DFT results

## O-substituted N site in an a-HfO2 stack with TiN(001) electrodes on both sides and 5.2 more O per square nanometre, 4.3 Å inside the electrode from interface 1, at a site bonded to 6 Ti, 8.6×10¹³ per cm²
LAK results
remark: one site in one model; only its sign was checked against measurements
shift of the electron barrier (positive if the effective work function rises): -0.02 eV